crystal	symmetry	case	method	remark	result
orthorhombic Ni₂SnSb	Pmmn	(100) facet, 11.9 Å thick film	r2SCAN meta-GGA	-	E_surf 1.25 J/m2
ThNAt	P4/nmm	-	DSH	-	calculated largest energy gap near the Fermi level 4.208 eV; calculated gap between the highest occupied and lowest unoccupied levels 4.208 eV
orthorhombic Ti₅B₆	Cmmm	Nb incorporated on the Ti sublattice (site 3 of 3), 1 in every 20 substituted	HISS	doubtful: the average over energy may be far from the value at the Fermi level itself, and can even change the other way	D(E) averaged from about 0.4 eV below to about 0.4 eV above EF 0.274 states/eV per atom
tetragonal AgCu₂PSe₄	I-42m	(100) facet, 11.4 Å thick film	r2SCAN meta-GGA	-	E_surf 0.42 J/m2
super-Cmcm indium(III) antimonide	-	Mn incorporated on the In sublattice (site 2 of 2), 1 in every 12 substituted	MACE-MPA-0 (machine-learned potential)	-	ΔE_sub 0.78 eV
Mg2Zn3Te5	I-4m2	(100) surface, 4.4 Å film	HSE06 hybrid DFT	-	valence band maximum below the vacuum level 6.11 eV
monoclinic Mn₂FeCoC₄	C2	-	r2SCAN meta-GGA	-	D(E) averaged from about 0.4 eV below to about 0.4 eV above EF 0.513 states/eV per atom; electron spin polarization in an energy window around EF -7.67 %; maximum local spin moment 2.143 μ_B
orthorhombic HfTi₂AlN	Cmcm	(110) facet, 8.9 Å thick film	DFT (PBEsol)	-	calculated Eg 0.00 eV
Au5Zn2	C2/c	(001) surface, 7.3 Å film	r2SCAN meta-GGA	-	electron work function 4.92 eV
monoclinic Ir₃Zn₇	C2/m	(010) facet, 7.7 Å thick film	HSE06 hybrid DFT	-	calculated Eg 0.00 eV
monoclinic K₂SnBr₄	C2/m	(100) facet, 18.6 Å thick film	HSE06 hybrid DFT	-	valence band maximum below the vacuum level 5.56 eV
monoclinic Ba₂Cu₂Cd₂S₅	C2/m	(100) facet, 6.6 Å thick film	optB88-vdW	-	electron affinity χ 2.71 eV
tetragonal AgCuZnGeTe₄	I-4	Cd incorporated on the Ag sublattice, 20% Cd-doped	r2SCAN meta-GGA	-	D(E) averaged from about 0.4 eV below to about 0.4 eV above EF 0.179 states/eV per atom
rhombohedral NaF₃	R-3m	-	vdW-DF2	-	G_VRH 5.76 GPa; Young's modulus (Voigt–Reuss–Hill average) 16.21 GPa; c11 34.26 GPa; c12 17.48 GPa; c13 26.30 GPa
orthorhombic ditantalum silicide	Pnma	(100) facet, 10.1 Å thick film	DFT (PBEsol)	-	D(E) averaged from about 0.2 eV below to about 0.2 eV above EF 0.683 states/eV per atom
monoclinic TiNb₂WC₂	Pm	neutral W vacancy defect (site 2 of 2), 24-site supercell, all Δμ = 0 relative to the elemental phases	r2SCAN meta-GGA	-	defect formation enthalpy ΔHf 4.36 eV
monoclinic NaAuSe₂	P2₁/c	(100) facet, 13.6 Å thick film	vdW-DF-cx	doubtful: it includes the strain energy of another functional's geometry	E_surf 0.41 J/m2
triclinic ordered CdSi₀.₅Ge₀.₅P₀.₅As₁.₅	P1	-	r2SCAN meta-GGA	-	aggregate shear-wave velocity VS 2.616 km/s; Debye temperature (elastic) 301.4 K
tetragonal TiRh₄Al₅	P4/mmm	(110) facet, 8.3 Å thick film	PET-OMAD-S (machine-learned potential)	-	E_surf 1.89 J/m2
cubic mercuric telluride	F-43m	I incorporated on the Te sublattice, 1 in every 16 substituted	DFT-LDA	-	calculated gap between the highest occupied and lowest unoccupied levels 0.000 eV
trigonal Na₃Sr₃P₂Sb	P31m	C incorporated on the P sublattice, 1 in every 6 substituted	HSEsol	-	cell spin magnetic moment 1 μ_B; maximum local spin moment 0.380 μ_B
orthorhombic Mg₃MoN₃	Cmcm	(001) facet, 11.1 Å thick film	v2-sregTM	-	electron work function 3.43 eV
Sr2NbN3	C2/c	-	r²SCAN+D3(BJ)-ATM	-	calculated largest energy gap near the Fermi level 2.673 eV; calculated gap between the highest occupied and lowest unoccupied levels 2.673 eV
Ca2SnO4	Pbam	Zn substituting for Ca, 1 in 8	DFT (PBEsol)	-	length of lattice vector a 5.714 Å; unit-cell edge length b 9.682 Å; c-axis length 3.229 Å; doped-site bond distance d_avg, averaged over the 7 nearest neighbours 2.349 Å; ΔV/V (per-atom volumes) -1.177 %
hexagonal PdAg	P-6m2	neutral antisite Ag on the Pd sublattice, supercell of 36 atoms, under palladium-rich conditions	HSE06 hybrid DFT	doubtful: it includes the strain energy of another functional's geometry	defect formation enthalpy ΔHf 0.24 eV
monoclinic Pt₄NiCuAl₉	Cm	neutral Al vacancy defect (site 8 of 9), 45-atom simulation cell	DFT (PBEsol)	-	D(E) averaged from about 0.4 eV below to about 0.4 eV above EF 0.448 states/eV per atom
tetragonal KTlSe₂	I4/mcm	-	PET-MAD-S 1.6 (machine-learned potential)	-	G_VRH 11.99 GPa; Young's modulus (Voigt–Reuss–Hill average) 30.17 GPa; c11 34.71 GPa; c12 9.84 GPa; c13 9.77 GPa; c33 66.63 GPa
triclinic Hf₁₁WO₃	P1	two solute atoms far from each other	DFT (PBEsol)	-	D(E) averaged from about 0.4 eV below to about 0.4 eV above EF 0.660 states/eV per atom; pair binding energy (negative = bound) -0.032 eV
monoclinic NiVO₄	C2/c	neutral O vacancy defect (3-fold site), 36-atom simulation cell	DFT (PBEsol)	-	mean outward relaxation of the nearest neighbours around the defect -0.171 Å; largest displacement magnitude among host-lattice atoms 2.760 Å
Cu4MnTe4	I-42m	Fe substituting for Mn, 1 in 4	r²SCAN+rVV10	doubtful: it includes the strain energy of another functional's geometry	ΔE_sub 0.89 eV
CaPd2InGa	P4/nmm	-	DFT (PBEsol)	-	mean atomic volume 20.0 Å3/atom
Mg₃PtPd	-	(001) film, ~9 Å thick ({110} of the parent tetragonal lattice), outermost Mg replaced by Zn	DFT (PBEsol)	-	D(E) averaged from about 0.2 eV below to about 0.2 eV above EF 0.401 states/eV per atom